Simulation summary

| formula | case | functional | remark | result |
|---|---|---|---|---|
| a free-standing (101) film of 8 cation layers cut from polar orthorhombic (Pca21) HfO2 | polar axis c, at +1.5% biaxial strain, bare | PBEsol on r2SCAN+rVV10 geometries | not checked against measurements; includes the effect of the field from its faces' net charge; it may have no barrier to the lower form; only metastable | excess energy per surface area (mean of both faces, relative to the equally strained crystal) 1.879 J/m²; energy relative to the bulk monoclinic (P21/c) phase without strain 626.4 meV per cation |
| a free-standing (011) film of 8 cation layers cut from polar orthorhombic (Pca21) Hf0.5Zr0.5O2 | polar axis c, Hf and Zr in alternate planes, at +1.5% biaxial strain, bare, faces named by its polarization as cut | r2SCAN on r2SCAN+rVV10 geometries | not checked against measurements; the film left that phase as it relaxed, and what it became depends on the search | excess energy per surface area (mean of both faces, relative to the equally strained crystal) 1.417 J/m²; energy relative to the bulk monoclinic (P21/c) phase without strain 492.5 meV per cation; vacuum level at the polarization's positive face minus that at its negative face 0.01 eV |
| unsupported (111) nanosheet comprising 5 cationic layers of orthorhombic Pca21-ZrO2 | P ∥ c, 1 × (O → 2 Cl) per face, 46 Å² cell | LDA on r2SCAN+rVV10 geometries | not checked against measurements; includes the effect of the field from its faces' net charge; it may have no barrier to the lower form; only metastable | excess energy per surface area (mean of both faces, relative to the crystal and free HCl and H2O at 0 K) 0.835 J/m²; energy relative to the bulk monoclinic (P21/c) phase and free HCl and H2O at 0 K 278.6 meV per cation; energy change from the bare film (per O replaced by 2 Cl, taking up HCl and giving off H2O, negative if favorable) -1.996 eV |